At the r²SCAN level, wurtzite Al0.67Sc0.33N with Ca on 4.17% of the cation sites and Hf on 4.17% of the cation sites (stress-free, one quasi-random Al28Sc16Hf2Ca2N48 cell, lowest unconstrained path found for polarization reversal in 48 formula units) (remark: not checked against measurements) shows a ferroelectric switching barrier of 65.3 meV per formula unit. According to transition-state theory with Eckart tunneling on PW6B95-D3(BJ)//ωB97X-D3(BJ), RuCl₃F + HF → RuCl₂F₂ + HCl (gas-phase protonolysis) (remark: the same calculation in ωB97M-V missed its lab check on rates; a ground state's spin is unsure; needs a change of spin, so may be far slower; another path, which needs no crossing of spins, may set the rate) has a log10 of the rate constant in cm³ molecule⁻¹ s⁻¹ (100 °C, quintet path, high-pressure limit) of -18.2, a log10 of the rate constant in cm³ molecule⁻¹ s⁻¹ (200 °C, quintet path, high-pressure limit) of -17.0, a log10 of the rate constant in cm³ molecule⁻¹ s⁻¹ (300 °C, quintet path, high-pressure limit) of -16.1 and a log10 of the rate constant in cm³ molecule⁻¹ s⁻¹ (400 °C, quintet path, high-pressure limit) of -15.6.